Simulation summary

A neutral Ca atom on Ga's site in GaN(101̄0) surface without adsorbates (1.32 nm² cell) was studied in r²SCAN+rVV10, where its Bader charge of the Ca atom (in the second atomic layer) equals 1.47 e, its Bader charge of the Ca atom (in the third atomic layer) equals 1.44 e, its Bader charge of the Ca atom (in the fourth atomic layer) equals 1.45 e and its Bader charge of the Ca atom (in the sixth atomic layer) equals 1.44 e.
Within r²SCAN, the point defect Ca_Al in 2H-aluminum nitride is found to have a Bader charge of the Ca atom (defect charge -1) of 1.41 e.